First-principles data

With PW91, we obtain for TaZn₂ (#65) (uniaxial strain ∥ [001]: +1.6%, transverse dimensions constant) a mean density of states in a window of roughly ±0.2 eV centred on EF of 0.289 states/eV per atom.
With PET-OMat-S (machine-learned potential), we obtain for Y2O2Se (I4/mmm) (at 6 GPa) a mean atomic volume of 17 Å^3/atom.